Within r2SCAN-D4//ωB97X-D3(BJ), the homogeneous gas reaction in which CuCl and Al(CH₃)₃ swap ligands to yield Cu(CH₃) and Al(CH₃)₂Cl (remark: not checked against measurements) is found to have a ΔHr(T = 298 K) of -46.4 kJ mol⁻¹.

Within CCSD(T)//PBE0-D3(BJ), the gas-phase reaction [CH3][N]1[SiH]2[N]([CH3])[C]12[CH3] → [CH3][N]1[Si]2[N]([CH3])[C]12[CH3] + H (remark: not checked against measurements) is found to have a ΔHr(T = 298 K) of 304.9 kJ mol⁻¹.

the gas-phase reaction PhEt → cyclo[C(CH2)CHCHCHCHCH] + CH3 (PhEt: ethylbenzene) was studied in r2SCAN+rVV10//PBE0-D3(BJ), where its ΔHr(T = 298 K) equals 288.1 kJ mol⁻¹.

Within CCSD(T)//PBE0-D3(BJ), the gas-phase reaction AlH2(CH3O) → AlH2 + CH3O (remark: not checked against measurements) is found to have a ΔHr(T = 298 K) of 487.4 kJ mol⁻¹.

the gas-phase ligand exchange SiCl4 + AlH(CH3)2 → SiHCl3 + Al(CH3)2Cl was studied in PBE0-D3(BJ)//ωB97X-D3(BJ) (remark: not checked against measurements), where its ΔHr(T = 298 K) equals -85.3 kJ mol⁻¹.

the gas-phase reaction Si(OEt)4 → Si(OH)(OEt)3 + C2H4 was studied in PBE0-D3(BJ) (remark: not checked against measurements), where its 298 K reaction enthalpy equals 69.8 kJ mol⁻¹ and its reaction entropy at a temperature of 298 K and a pressure of 1 bar equals 179 J/(mol K).

Within r2SCAN-D4//ωB97X-D3(BJ), RhCl(PF₃) + HCl → RhHCl₂(PF₃) (gas phase, oxidative addition) (remark: the same calculation in ωB97M-V missed its lab check on transition metals' reaction enthalpies) is found to have a ΔHr(T = 298 K) of -156.0 kJ mol⁻¹.

the gas-phase reaction HiPr-amd → CH3CH(CH3)NHC(CH3)NCHCH3 + CH3 (HiPr-amd: N,N'-diisopropylacetamidine) was studied in ωB97M(2)//PBE0-D3(BJ) (remark: not checked against measurements), where its ΔHr(T = 298 K) equals 324.9 kJ mol⁻¹.

the gas-phase reaction BiH2(NMe2) → BiH3 + MeN=CH2 was studied in PBE0-D3(BJ) (remark: not checked against measurements), where its 298 K reaction enthalpy equals 73.0 kJ mol⁻¹ and its reaction entropy at a temperature of 298 K and a pressure of 1 bar equals 147 J/(mol K).

the gas-phase reaction Hf(CH3O)(MeCp)2(CH3) → Hf(cyclo[C(CH2)CHCHCHCH])(MeCp)(CH3) + CH3OH was studied in PBE0-D3(BJ) (remark: not checked against measurements), where its ΔHr(T = 298 K) equals 227.7 kJ mol⁻¹ and its entropy change on reaction at a temperature of 298 K and a pressure of 1 bar equals 157 J/(mol K).

Within optB88-vdW//PBE0-D3(BJ), the gas-phase reaction WOF4 → WOF3 + F is found to have a ΔHr(T = 298 K) of 567.1 kJ mol⁻¹.

Within r2SCAN-D4//ωB97X-D3(BJ), the gas-phase reaction HfI4 + SiH(OSiH3)3 → HfHI3 + SiI(OSiH3)3 (second reactant: a molecular model of a hydride; surface modeled: silica) (remark: not checked against measurements) is found to have a ΔHr(T = 298 K) of 107.2 kJ mol⁻¹.

the gas-phase reaction SiCl3CH3 → SiCl2CH3 + Cl was studied in rev-vdW-DF2//PBE0-D3(BJ) (remark: not checked against measurements), where its ΔHr(T = 298 K) equals 449.6 kJ mol⁻¹.

Within ωB97M-V//PBE0-D3(BJ), the gas-phase reaction Ta(NtBu)(NEt2)3 + H2O → Ta(NtBu)(NEt2)2(OH) + HNEt2 (remark: not checked against measurements) is found to have a 298 K reaction enthalpy of -50.4 kJ mol⁻¹, a Gibbs free energy of reaction at 298 K and 1 bar of -64 kJ mol⁻¹, a Gibbs free energy of reaction at 500 K and 1 bar of -76 kJ mol⁻¹ and a Gibbs free energy of reaction at 700 K and 1 bar of -88 kJ mol⁻¹.

the gas-phase reaction CrO2Et2 → CrO2HEt + C2H4 was studied in ωB97M-V//PBE0-D3(BJ) (remark: not checked against measurements), where its 298 K reaction enthalpy equals 120.3 kJ mol⁻¹, its Gibbs free energy of reaction at 298 K and 1 bar equals 77 kJ mol⁻¹, its Gibbs free energy of reaction at 500 K and 1 bar equals 46 kJ mol⁻¹ and its Gibbs free energy of reaction at 700 K and 1 bar equals 16 kJ mol⁻¹.

Within PBE0-D3(BJ)//ωB97X-D3(BJ), the gas-phase addition MoO2(acac)2 + H2 → MoH(O)(acac)2(OH) (acac: acetylacetonate) (remark: not checked against measurements) is found to have a ΔHr(T = 298 K) of 76.9 kJ mol⁻¹.

Within r2SCAN-D4//PBE0-D3(BJ), the gas-phase reaction Cu(OEt) → CuH + MeCHO (remark: not checked against measurements) is found to have a 298 K reaction enthalpy of 57.4 kJ mol⁻¹.

the gas-phase reaction CHCCCH → CHCCC + H was studied in r2SCAN-D4//PBE0-D3(BJ), where its ΔHr(T = 298 K) equals 523.0 kJ mol⁻¹.

Within ωB97M-V//ωB97X-D3(BJ), the gas-phase reaction SiCl(CH3)3 + cyclo[CH2SiH2CH2SiH2] → Si(CH3)3(CH2SiH2CH2SiH2Cl) (second reactant: a molecular model of a carbosilane ring of two Si; surface modeled: a low-k organosilicate) (remark: not checked against measurements) is found to have a ΔHr(T = 298 K) of -77.6 kJ mol⁻¹, a Gibbs free energy of the products relative to the reactants at 100 °C and 1 bar of -18.6 kJ mol⁻¹, a Gibbs free energy of the products relative to the reactants at 200 °C and 1 bar of -1.6 kJ mol⁻¹, a Gibbs free energy of the products relative to the reactants at 300 °C and 1 bar of 15.4 kJ mol⁻¹ and a Gibbs free energy of the products relative to the reactants at 400 °C and 1 bar of 32.4 kJ mol⁻¹.

the gas-phase reaction cyclo[CH(CH2CH3)CH2CH2CH2CH2] → cyclo[CH2CH2CH2CH2CH] + C2H5 was studied in ωB97M(2)//PBE0-D3(BJ), where its ΔHr(T = 298 K) equals 360.7 kJ mol⁻¹.

the gas-phase reaction P(OEt)3 + NH3 → P(NH2)(OEt)2 + EtOH was studied in r2SCAN-D4//PBE0-D3(BJ) (remark: not checked against measurements), where its 298 K reaction enthalpy equals 40.5 kJ mol⁻¹.

Within PW6B95-D3(BJ)//ωB97X-D3(BJ) (ωB97X-V for some structures), the gas-phase ligand exchange Ru(Me-amd)2(CO)2 + BH3 → RuH(Me-amd)(CO)2 + BH2N(C(CH3)(NCH3))(CH3) (Me-amd: N,N'-dimethylacetamidinate) (remark: not checked against measurements) is found to have a ΔHr(T = 298 K) of -90.2 kJ mol⁻¹.

Within r2SCAN-D4//PBE0-D3(BJ), the gas-phase reaction Co(EtCp)2 → Co(cyclo[C(CH2)CHCHCHCH])(EtCp) + CH3 (remark: not checked against measurements; a ground state's spin is unsure) is found to have a ΔHr(T = 298 K) of 218.5 kJ mol⁻¹.

the gas-phase abstraction reaction of H atoms with Nb(CH₃O)₅ to give Nb(CH₃O)₄(HCHO) and H₂ was studied in ωB97M-V//ωB97X-D3(BJ) (remark: this method missed its lab check on transition metals' reaction enthalpies), where its ΔHr(T = 298 K) equals -44.5 kJ mol⁻¹, its Gibbs free energy of the products relative to the reactants at 100 °C and 1 bar equals -54.1 kJ mol⁻¹, its Gibbs free energy of the products relative to the reactants at 200 °C and 1 bar equals -57.0 kJ mol⁻¹, its Gibbs free energy of the products relative to the reactants at 300 °C and 1 bar equals -60.0 kJ mol⁻¹ and its Gibbs free energy of the products relative to the reactants at 400 °C and 1 bar equals -63.1 kJ mol⁻¹.

the gas-phase reaction SiCl3OCH3 → SiHCl3 + HCHO was studied in rev-vdW-DF2//PBE0-D3(BJ), where its ΔHr(T = 298 K) equals 185.8 kJ mol⁻¹.

the gas-phase reaction cyclo[C(CH3)(SiH3)CHCHCHCH] → cyclo[C(SiH3)CHCHCHCH] + CH3 was studied in optB88-vdW//PBE0-D3(BJ) (remark: not checked against measurements), where its ΔHr(T = 298 K) equals 289.5 kJ mol⁻¹.

the gas-phase reaction Mo(CH2CHCH2)Cp(CO)2 → Mo(CH2CHCH2)Cp(CO) + CO was studied in RPBE//PBE0-D3(BJ) (remark: the same calculation in ωB97M-V missed its lab check; a ground state's spin is unsure), where its ΔHr(T = 298 K) equals 191.9 kJ mol⁻¹.

the homogeneous gas reaction in which AlH(CH₃)₂ and BCl₃ swap ligands to yield AlH(CH₃)Cl and BCl₂CH₃ was studied in PBE0-D3(BJ)//ωB97X-D3(BJ) (remark: not checked against measurements), where its ΔHr(T = 298 K) equals -108.1 kJ mol⁻¹.

the gas-phase silylation Ru(EtCp)2 + SiH4 → Ru(EtCp)(SiH3) + EtCpH (EtCpH: 1-ethylcyclopentadiene) was studied in PW6B95-D3(BJ)//ωB97X-D3(BJ) (remark: not checked against measurements), where its ΔHr(T = 298 K) equals 299.3 kJ mol⁻¹.

Within r2SCAN-D4//ωB97X-D3(BJ), the gas-phase ligand exchange Ti(N(CH3)2)4 + AlCl3 → Ti(N(CH3)2)3Cl + Al(N(CH3)2)Cl2 (remark: not checked against measurements) is found to have a ΔHr(T = 298 K) of -58.7 kJ mol⁻¹.

the gas-phase silylation reaction NbCl₅ + SiH₄ → Nb(SiH₃)Cl₄ + HCl was studied in r2SCAN-D4//ωB97X-D3(BJ) (remark: not checked against measurements), where its ΔHr(T = 298 K) equals 106.7 kJ mol⁻¹.

the gas-phase insertion NbH3Cp2 + SiH2 → NbH2(SiH3)Cp2 was studied in r2SCAN-D4//ωB97X-D3(BJ) (remark: the same calculation in ωB97M-V missed its lab check on transition metals' reaction enthalpies), where its ΔHr(T = 298 K) equals -288.8 kJ mol⁻¹.